crystal  space group  case  functional  result
AlGaZn2  Pmma  -  WC  mean density of states in a window of roughly ±0.2 eV centred on EF 0.298 states/eV per atom
InFe4Hf3  R-3m  -  HSE  mean density of states in a window of roughly ±0.2 eV centred on EF 0.509 states/eV per atom
NiV2As  P21/m  -  GGA-PBEsol  mean density of states in a window of roughly ±0.2 eV centred on EF 0.880 states/eV per atom
In3Te4  R-3m  sheared by +2.25% between the [11-20] and [0001] axes  BEEF-vdW  mean density of states in a window of roughly ±0.2 eV centred on EF 0.210 states/eV per atom
CrTa2  I4/mmm  -  HSE  mean density of states in a window of roughly ±0.2 eV centred on EF 0.824 states/eV per atom; Fermi velocity averaged over the Fermi surface 4.281 10⁵ m/s; C11 398.5 GPa; C12 118.9 GPa; C13 146.6 GPa; C33 337.0 GPa
SnRbTe2  I4/mcm  at the lattice parameters of KSnTe2  HLE17  mean density of states in a window of roughly ±0.2 eV centred on EF 0.365 states/eV per atom
MnRhSi2  P21  on the lattice of MnCoSi2  r²SCAN  mean density of states in a window of roughly ±0.2 eV centred on EF 0.355 states/eV per atom
Sc2Ni4AlSi3  P-4m2  +1.12% shear strain between [110] and [001]  r²SCAN  mean density of states in a window of roughly ±0.2 eV centred on EF 0.544 states/eV per atom; energy relative to the unstrained structure 0.396 meV/atom; σ_shear 0.799 GPa